At the r²SCAN + SOC level, n-type carriers in NbS2Br2 (P-1) shows an absolute Seebeck coefficient S(T = 600 K) at doping level N = 1e+18 cm⁻³ of -677 μV/K, an absolute Seebeck coefficient S(T = 600 K) at doping level N = 1e+19 cm⁻³ of -479 μV/K, an absolute Seebeck coefficient S(T = 600 K) at doping level N = 1e+20 cm⁻³ of -282 μV/K and an absolute Seebeck coefficient S(T = 600 K) at doping level N = 1e+21 cm⁻³ of -99 μV/K.
According to r²SCAN + SOC, holes in Zr2FePtSb2 (I-42d) (remark: The undoped crystal's own electrons and holes change the coefficient by 10 μV/K or more up to 10¹⁸ per cm³ at 900 K, and the second set's often at heavier doping and lower temperature too. Those values hang on the gap, and on giving electrons and holes the same relaxation time. HSE06 gives these bands a gap of 1.54 eV) has an absolute Seebeck coefficient S(T = 600 K) at doping level N = 1e+18 cm⁻³ of 781 μV/K, an absolute Seebeck coefficient S(T = 600 K) at doping level N = 1e+19 cm⁻³ of 582 μV/K, an absolute Seebeck coefficient S(T = 600 K) at doping level N = 1e+20 cm⁻³ of 385 μV/K and an absolute Seebeck coefficient S(T = 600 K) at doping level N = 1e+21 cm⁻³ of 196 μV/K.
According to HSE06 + SOC, holes in post-perovskite MgGeO3 (Cmcm) has an absolute Seebeck coefficient S(T = 600 K) at doping level N = 1e+18 cm⁻³ of 788 μV/K, an absolute Seebeck coefficient S(T = 600 K) at doping level N = 1e+19 cm⁻³ of 590 μV/K, an absolute Seebeck coefficient S(T = 600 K) at doping level N = 1e+20 cm⁻³ of 395 μV/K and an absolute Seebeck coefficient S(T = 600 K) at doping level N = 1e+21 cm⁻³ of 220 μV/K.
According to r²SCAN + SOC, holes in BaSrMgAsP (Cmc21) has an absolute Seebeck coefficient S(T = 600 K) at doping level N = 1e+18 cm⁻³ of 602 μV/K, an absolute Seebeck coefficient S(T = 600 K) at doping level N = 1e+19 cm⁻³ of 406 μV/K, an absolute Seebeck coefficient S(T = 600 K) at doping level N = 1e+20 cm⁻³ of 223 μV/K and an absolute Seebeck coefficient S(T = 600 K) at doping level N = 1e+21 cm⁻³ of 83 μV/K.